{"compound": "Rb(O₂)₃", "space_group": "C2/c", "method": "r²SCAN", "computed minimum vertical gap between the valence and conduction bands [eV]": 0.17}
{"compound": "RaCaDy₄O₈", "space_group": "Pmc2₁", "method": "PBE0", "remark": "4f levels left out", "computed minimum vertical gap between the valence and conduction bands [eV]": 5.78, "computed E_gap with SO coupling [eV]": 5.74}